Simulation summary

We ran DFT-r2SCAN on the point defect Re_Al in luzonite-type Ga₃AlAs₄ (ordered alloy) (remark: the spin is unsure) and found that its local magnetic moment on the Re atom in charge state -1, within its PAW sphere is 0.45 Bohr magnetons.